Simulation summary

Sc3MgAl7Ge (No. 47) by r²SCAN -> volume 17.4 Å³ per atom
Y2Th2N3 (No. 166) by r²SCAN -> volume 18.4 Å³ per atom
BiGaO2 (No. 166) by r²SCAN -> volume 14.4 Å³ per atom
Hf3V4O16 (C2), no spin by r2SCAN+U -> volume 11.0 Å³ per atom
K3Na2LiAsP17 (No. 1) by r²SCAN -> volume 25.8 Å³ per atom
Ta4CoSi (P4/nbm) by r²SCAN -> volume 15.7 Å³ per atom
MgPtO3 (No. 161) by r²SCAN -> volume 10.5 Å³ per atom
ZnCo2Se4 (C2/m) by r2SCAN+rVV10 -> volume 17.7 Å³ per atom
Sb4O4BrF3 (No. 11) by r2SCAN+rVV10 -> volume 18.4 Å³ per atom
ZrNb3In2C2 (No. 156) by r²SCAN -> volume 16.4 Å³ per atom
A15 Nb3Bi by GGA-PBEsol -> volume 18.7 Å³ per atom
RbNa2Sc(PO4)2 (P-3m1) by r²SCAN -> volume 13.0 Å³ per atom
SnSb2Te (No. 160) by r2SCAN+rVV10 -> volume 31.7 Å³ per atom
Co5Si9P (R3m) by r²SCAN -> volume 12.5 Å³ per atom
LiGa3SnP4 (No. 156) by r2SCAN+rVV10 -> volume 20.9 Å³ per atom
MgCd2ZnSb4 (No. 7) by HSE -> volume 27.9 Å³ per atom
Fe3Al2B2 (No. 10) by r²SCAN -> volume 9.9 Å³ per atom
NiGe2SiO7 (P1) by r2SCANh -> volume 10.4 Å³ per atom
AlTeBr (No. 61) by HSE06+D3 -> volume 31.3 Å³ per atom
Ca3FeSb (No. 221) by r²SCAN -> volume 29.8 Å³ per atom
Sn2Se3 (Pnma) by r2SCAN+rVV10 -> volume 27.0 Å³ per atom
Lu2Th3Sn3B (No. 193) by r²SCAN -> volume 26.6 Å³ per atom
GeSiO4 (I-4) by HSE -> volume 15.7 Å³ per atom
Y3Ni2B2N3 (I4/mmm) by r²SCAN -> volume 12.0 Å³ per atom
Cu3AgP8 (P21/c) by r²SCAN -> volume 16.6 Å³ per atom
VO2F (vanadium dioxide fluoride) (No. 9) by r²SCAN -> volume 12.1 Å³ per atom
CdGa2SnP4 (I-4) by r2SCAN+rVV10 -> volume 22.4 Å³ per atom
Sn2BNSe2 (No. 4) by r2SCAN+rVV10 -> volume 23.1 Å³ per atom
Sc3MgZr4VTc15 (No. 156) by GGA-PBEsol -> volume 16.4 Å³ per atom
ThTe2S (No. 63) by r2SCAN+rVV10 -> volume 28.0 Å³ per atom
TiV5Si2 (No. 115) by r²SCAN -> volume 13.2 Å³ per atom
pyrite-type SiN2 by r²SCAN -> volume 7.3 Å³ per atom